[HSE06] BaTi2Nb2O6 [P4/mmm], neutral O vacancy (3-fold site), 33-atom cell, from the pure elements: ΔE_f = 5.47 eV